Simulation summary

crystal  symmetry  system  functional  remark  ΔHf [eV/atom]  experiment
tetragonal Al2CoNi2FeMn2  P-4m2  -  PBEsol  -  -0.31  -
monoclinic barium calcium vanadium oxide (BaCaV2O7)  C2  -  r2SCAN  -  -3.00  -
orthorhombic SnI3Br  Pmn21  -  TM  doubtful: it includes the strain energy of another functional's geometry  -0.69  -
rhombohedral chromium hafnium carbide (Cr2Hf2C3)  R3m  -  SCAN  doubtful: it includes the strain energy of another functional's geometry  -0.41  -
monoclinic Sc2Ag2Te3Se  Pc  -  LDA  doubtful: it includes the strain energy of another functional's geometry  -0.62  -
tetragonal Ga2In2NSb3  P4mm  -  PBEsol  -  0.26  -
rhombohedral ReMo4S6Te4  R3m  -  r²SCAN+D3(BJ)  -  -0.58  -
trigonal Co-Ag-Cu-Al compound CoAgCuAl5  P3m1  -  OFR2  -  -0.17  -
hexagonal zinc gallium tin oxide (ZnGa2SnO6)  P-6m2  -  rev-vdW-DF2  -  -1.51  -
tetragonal Ta-Ti-Pt compound TaTiPt2  P4/mmm  -  LDA  -  -0.67  -
monoclinic hafnium vanadium cobalt boride (HfVCo2B6)  C2/m  -  r²SCAN+rVV10  doubtful: it includes the strain energy of another functional's geometry  -0.62  -
tetragonal Pd-Cu compound Pd5Cu3  P4/mmm  -  MACE-MPA-0 (machine-learned potential)  -  -0.09  -
BeMgO2  I-42d  -  r2SCAN  -  -2.88  -
tetragonal Al4GaP2As3  I-4m2  -  MACE-MPA-0 (machine-learned potential)  -  -0.50  -
Ca2AgCuAs2  P-6m2  -  PBEsol  -  -0.76  -
NbAl3  Pmm2  -  RPA@r²SCAN  -  -0.26  NbAl3 (I4/mmm): formation enthalpy = -28.4 kcal/mol (298 K)
orthorhombic Al4PbBaSe4Te4  C222  -  PET-MAD-S 1.6 (machine-learned potential)  -  -1.01  -
NpOs2Si2  I4/mmm  -  LDA  -  -0.29  -
tetragonal Ga2Y2Ge2N  I4/mmm  -  r2SCAN  -  -0.59  -
monoclinic CdAu2GeSe3Te  Cm  -  HSE06  doubtful: it includes the strain energy of another functional's geometry  -0.24  -
monoclinic Fe2S3N  C2/m  C2/m order with 0% unlike pairs  PET-OMat-S (machine-learned potential)  -  -0.15  -
monoclinic C18Cl12  C2/c  -  rVV10  -  -0.08  -
trigonal niobium chromium aluminum germanide (Nb3CrAl2Ge2)  P3m1  -  r2SCAN  not the ground state; doubtful  -0.08  -
orthorhombic Ru-Co compound Ru3Co5  Cmmm  -  r2SCAN  -  0.19  -